First-principles data

1. low-density a-InGaZnO4 model with ρ = 5.24 g·cm⁻³, O atom (bonded to 1 In, 1 Ga and 1 Zn; 3.70 Å from the defect) at an O vacancy (charge +2; the missing O was bonded to 1 In, 1 Ga and 1 Zn; nearest metals Ga at 2.1 Å, In at 2.4 Å, Zn at 2.4 Å, Zn at 2.8 Å and In at 3.2 Å): r2SCAN meta-GGA (remark: not checked against measurements; a learned potential made the glass; without the cell's charged background, about 0.2 eV higher per unit of positive charge; with the core hole its sign may differ) initial-state O 1s binding-energy shift (relative to its element's mean in the defect-free film) 0.22 eV, initial-state O 1s binding-energy shift (relative to the same atom without the defect) 0.14 eV